Calculated properties

In the lab, InBi (P4/nmm) shows a = 5.015, c = 4.781 Å. At the PBEsol level, InBi (P4/nmm) shows a cell parameter a of 4.897 Å and a c lattice constant of 4.882 Å.

According to r²SCAN, an Ag dopant on a Sr site in Sr₃ScRhO₆ (R3̄c, #167) (substitution level 1/12) has a net μ_spin per cell of 1 μ_B and a highest spin magnetic moment among all atomic sites of 0.146 μ_B.

According to TM, a neutral Cu interstitial in ScAgP2O7 (C2) (33-atom cell, from the pure elements) (remark: doubtful: it includes the strain energy of another functional's geometry) has an E_form of 3.8 eV.

According to LDA, the PuPt₂Si₂ (100) surface (P4/nmm, #129) (6.3 Å thick) (remark: not the ground state) has a WF of 4.4 eV.